DFT results

Compound, Symmetry, System, Method, Remark, Result
tetragonal Ti4TaAl5, "P4/mmm, #123", -, MVS, -, density of states within about 0.2 eV of the Fermi level 0.741 states/eV per atom
Sc3Cu4, I4/mmm, -, PBEsol, -, lowest optical phonon at the zone centre (negative if imaginary) 92.38 cm⁻¹
trigonal NiCuAl4, "P3m1, #156", (10-10)-plane biaxial strain: -1%, PBEsol, -, "density of states within about 0.2 eV of the Fermi level 0.340 states/eV per atom; mean in-plane stress, positive in tension -2.042 GPa"
trigonal Sr3MgV2O9, "P-3m1, #164", -, PBE+U, -, formation energy -2.95 eV per atom
CrTa4NbB6, P2/m, -, OFR2, -, calculated band gap 0.00 eV
Ti2CSb, P63/mmc, -, HSE06, -, calculated band gap 0.00 eV
trigonal Fe9Al2Ge, "P-3m1, #164", -, PBEsol, -, calculated band gap 0.00 eV
orthorhombic GeSSe, "Ima2, #46", -, PBEsol+D3, -, hole mass (harmonic mean over directions) 1.293 m_e
rhombohedral SrAl2ZrO6, "R32, #155", -, PBEsol, -, calculated band gap 3.57 eV
Mg3In2Ga3, Immm, -, rSCAN, doubtful: it includes the strain energy of another functional's geometry, formation energy -0.07 eV per atom
hexagonal Zr6GeP2, "P-62m, #189", -, HSE06, -, formation energy -1.06 eV per atom
orthorhombic Ca3Y, "Cmmm, #65", under 8 GPa pressure, WC, -, density of states within about 0.2 eV of the Fermi level 1.313 states/eV per atom; mean Fermi velocity 1.794 10⁵ m/s
cubic Fr2TeCl6, "Fm-3m, #225", (110)-plane biaxial strain: +2.4%, PBEsol, -, onset of strong absorption (10 per μm) 2.949 eV; reflectance at 589 nm 14.92 %; refractive index at 589 nm 2.259; extinction coefficient at 589 nm 0.000; refractive index at 193 nm 1.435; extinction coefficient at 193 nm 0.141
monoclinic HfTiSSe3, "Pm, #6", -, N12-SX, -, calculated smallest direct gap 0.747 eV
tetragonal Hg4ZnSeTe4, "I-4m2, #119", -, SOGGA, -, calculated band gap 0.00 eV
tetragonal FeGa3 (iron trigallide), "P4_2/mnm, #136", -, ωB97X, -, calculated band gap 4.91 eV
rhombohedral ordered InAs0.2Sb0.8, "R-3m, #166", under 2 GPa pressure, TM, -, density of states within about 0.2 eV of the Fermi level 0.607 states/eV per atom
tetragonal Cr6AlSi, "P4/mmm, #123", -, r2SCAN-L, doubtful, magnetic moment 0.62 μB per atom
hexagonal NiCrSb2, "P6_3/mmc, #194", -, MACE-MPA-0 (machine-learned potential), not the ground state, lowest optical phonon at the zone centre (negative if imaginary) 47.81 cm⁻¹
MoMnCo6, P-6m2, -, N12, -, magnetic moment 0.52 μB per atom
tetragonal HoPo (holmium polonide), "I4/mmm, #139", "(001) plane strained biaxially by +3%, remaining dimensions unchanged", LDA, -, density of states within about 0.4 eV of the Fermi level 5.044 states/eV per atom; largest spin moment on one atom 3.296 μB
trigonal SrFeCr2O8, "P-3m1, #164", +2% strain applied along the [11-20] axis, PET-OMat-S (machine-learned potential), -, "energy relative to the unstrained cell 1.140 meV/atom; uniaxial stress, positive in tension 1.166 GPa"
AuInGeSe2S2, C2, +0.8% uniaxial strain along [100], PBEsol0, -, calculated smallest direct gap 2.325 eV
trigonal PdCo2PtGe2, "P3m1, #156", -, r2SCAN, -, volume 13.6 Å³ per atom
trigonal LiIrS2, "P-3m1, #164", -, LDA, -, lowest optical phonon at the zone centre (negative if imaginary) 171.8 cm⁻¹
orthorhombic CaRuIn, "Pnma, #62", -, MACE-MPA-0 (machine-learned potential), -, lowest optical phonon at the zone centre (negative if imaginary) 51.33 cm⁻¹
tetragonal ordered Fe3Sn0.5Si0.5, "P4/mmm, #123", -, PBEsol, -, magnetic moment 1.39 μB per atom
Ag2MoBr6, R-3, -0.5% uniaxial strain along [11-20], r2SCAN+rVV10, -, volume 26.9 Å³ per atom
tetragonal TiRh, "P4/mmm, #123", (001)-plane biaxial strain: -2%, PBEsol, doubtful, energy relative to the unstrained cell 12.07 meV/atom
trigonal InGa2Al3N6, "P3m1, #156", -, rMGGAC, -, calculated band gap 1.88 eV
monoclinic Ir2Sb5O12, "C2/m, #12", same cell size and shape as Ir2Bi5O12, r2SCAN, -, density of states within about 0.4 eV of the Fermi level 0.277 states/eV per atom
Li3In2, R-3m, "+1% biaxial strain in the (0001) plane, other dimensions held", r2SCAN, -, "density of states within about 0.2 eV of the Fermi level 0.204 states/eV per atom; energy relative to the unstrained cell 0.803 meV/atom; mean in-plane stress, positive in tension 1.049 GPa"